Calculations on cubic AlIrCuTi (F-43m) with PBEsol yield a cell volume per atom of 13.8 Å3/atom.